Calculated properties

We ran DFT-HSE06 on the complex formed by Si on the Hf site and Si on the Hf site (SiHf–SiHf) in baddeleyite-type hafnium oxide (net spin 1 μB at charge -1 and 0 μB at charge -2) (remark: one charge is never the lowest (negative U); such values missed their lab check) and found that its Franck–Condon shift dFC in charge state -1, from the geometry of charge state -2 is 1.30 eV, its Huang–Rhys factor S for relaxation in charge state -1 from the geometry of charge state -2 is 27, its effective phonon frequency ħΩ for charge state -1 in the -1/-2 configuration coordinate diagram is 42 meV, its Franck–Condon shift dFC in charge state -2, from the geometry of charge state -1 is 1.15 eV, its Huang–Rhys factor S for relaxation in charge state -2 from the geometry of charge state -1 is 25 and its effective phonon frequency ħΩ for charge state -2 in the -1/-2 configuration coordinate diagram is 39 meV.

We ran DD-r2SCAN on the complex formed by C on the O site and an O vacancy (CO–VO) in α-quartz silica (net spin 1 μB at charge +3 and 0 μB at charge +2, in a metastable form at charge +2) (remark: one charge is never the lowest (negative U); a lower electronic state was found; the pair isn't bound at some charges; an unsure charge correction; such values missed their lab check) and found that its Franck–Condon shift dFC in charge state +3, from the geometry of charge state +2 is 2.50 eV and its Franck–Condon shift dFC in charge state +2, from the geometry of charge state +3 is 2.27 eV.